Q: What does r²SCAN, quasi-harmonic to first order give for YGeAsO6 in P312?
A: The mean Grüneisen parameter at 300 K by r2SCAN is 0.95 and the thermal pressure coefficient at 300 K by r2SCAN is 2.47 MPa/K.